Simulation summary

1. Mn2FeCl6 (Pnnm), element: Mn: r2SCAN+U+V (U and V by linear response) largest magnetic moment on any atom calculated with r2SCAN+U+V 4.55 μB